First-principles data

We ran r2SCAN meta-GGA on K1 Sc1 Se2 (P4/mbm) (remark: doubtful: the cell is unstable against strain in DFT) and found that its C11 is 47.76 GPa, its C12 is 4.53 GPa, its C13 is 1.92 GPa, its C33 is 115.8 GPa and its C44 is -5.71 GPa.